DFT results

rhombohedral B3InO9Sr3 in R-3, No. 148, carriers: electrons / HSE06 / electron mass in HSE06, in the lightest direction 0.54 mₑ / electron mass in HSE06, in the heaviest direction 0.63 mₑ / density-of-states mass of the electrons in HSE06 0.58 mₑ / assured density-of-states mass of the electrons in HSE06 0.58 mₑ / complexity factor of the electrons in HSE06 1 / assured complexity factor of the electrons in HSE06 1